Compound	Space group	Theory	Remark	Ratio of bulk to shear moduli (K/G)	Speed of sound (longitudinal) [km/s]	Transverse sound velocity [km/s]	Average acoustic velocity [km/s]	Debye temperature (ΘD) [K]	Minimum phonon thermal conductivity [W/(m·K)]
Sr2Ir4AlSi3	P-4m2	r²SCAN	metallic, and in good metals electrons carry most of the heat	2.27	4.85	2.56	2.86	326	0.81